According to DFT-LDA, magnesium indium gallium oxide (Mg2In3GaO8) (R-3m, rhombohedral) (remark: doubtful: it includes the strain energy of another functional's geometry) has a formation energy per atom of -2.3 eV/atom.
According to r2SCAN meta-GGA, potassium strontium rhodium fluoride (KSrRhF6) (P312, trigonal) has a formation energy per atom of -2.9 eV/atom.